First-principles data

Crystal, Theory, Remark, Result
bilayer GeSe, r2SCAN+rVV10, -, work of separation 0.453 J m-2; k_s 29.2 GPa/nm; vertical separation Δz from the lower layer's top atom to the upper layer's bottom atom 2.791 Å
MoTe₂(001) (P2₁/m)/Nb₄AlC₃(0001) (P6₃/mmc), r2SCAN+rVV10, -, work of separation 1.95 J m-2; minimum interfacial distance 2.71 Å; V_CPD 0.14 eV
Bi(01-12) (R-3m)/Cu₃Sn(100) (Pmmn), r2SCAN+rVV10, -, work of separation 1.06 J m-2; minimum interfacial distance 2.82 Å; V_CPD -0.85 eV
"CdTe(110) (F-43m)/InGaSb₂(112) (P-4m2) [zincblende (110)], lattice match 2", r2SCAN+rVV10, -, work of separation 0.94 J m-2; minimum distance across the interface 2.70 Å; interface dipole 0.06 eV
CdSe(100) (F-43m)/NdSF(001) (P4/nmm), r2SCAN+rVV10, -, work of separation 0.34 J m-2; minimum interfacial distance 2.76 Å; interface dipole 0.42 eV
AlGaAs₂(100) (P-4m2) [zincblende (110)]/Ba₂PbO₄(001) (I4/mmm), r2SCAN+rVV10, -, work of separation 0.72 J m-2; minimum interfacial distance 1.70 Å; interface dipole 2.04 eV
Zn(0001) on a MgWO₄(−111) (wolframite type) substrate, r2SCAN+rVV10, this method failed a lab check: a work of adhesion's change between two substrates, work of separation 0.40 J m-2; work of adhesion (limited to the metal's work of cohesion) 0.40 J m-2; θ_c 108 °
Cd(0001) on SiC(10−10) (4H structure), r2SCAN+rVV10, this method failed its lab check, work of separation 1.85 J m-2; work of adhesion (limited to the metal's work of cohesion) 0.92 J m-2; θ_c 0 °
Pm-3m LuPd(110) on P-3m1 CaZn2P2(0001), r2SCAN+rVV10, this method failed a lab check: work of separation, work of separation 1.80 J m-2
LaSb(100) (Fm-3m)/PbF₂(110) (Fm-3m), r2SCAN+rVV10, this method failed a lab check: work of separation, work of separation 0.78 J m-2
Nb₅Ge₃(110) (I4/mcm)/HfO₂(100) (P4₂/nmc), r2SCAN+rVV10, this method failed a lab check: work of separation, work of separation 2.25 J m-2
Ba₂ZnBi₂(010) (Ibam)/SrO(100) (Fm-3m), r2SCAN+rVV10, -, work of separation 0.58 J m-2; minimum interfacial distance 2.77 Å; interface dipole 1.11 eV
AlAs(110) (F-43m)/MgAl₂O₄(110) (Fd-3m), r2SCAN+rVV10, -, work of separation 1.59 J m-2; minimum interfacial distance 1.81 Å; interface dipole 1.59 eV
Ag(100) (Fm-3m)/NbN(10-10) (P-6m2), r2SCAN+rVV10, -, work of separation 1.86 J m-2; minimum interfacial distance 2.26 Å; V_CPD -1.36 eV
SmRh(110) (Pm-3m)/WTe₂(001) (Pmn2₁), r2SCAN+rVV10, -, work of separation 1.24 J m-2; minimum interfacial distance 2.66 Å; V_CPD -1.30 eV
BeO(10-10) (P6₃mc)/Sr₂Sn(101) (Pnma), r2SCAN+rVV10, -, work of separation 0.96 J m-2; minimum interfacial distance 2.57 Å; interface dipole 0.18 eV